Simulation summary

PBE run on ZnHg2S2Se in P1 finished: energy of mixing from Hg3S2Se and Zn3S2Se in the Cm structure = 10.47 meV/atom